Calculated properties

We ran LDA on rescaled PBEsol geometries on the A-type step on the (111) surface of NiSi2 (nickel silicide) (fluorite structure, unreconstructed, single-layer step) (remark: the same calculation in r2SCAN+rVV10 missed its lab check) and found that its isolated-step energy per unit length (extrapolated from terrace widths of 5.5 to 15.4 Å) is 216.1 meV/Å.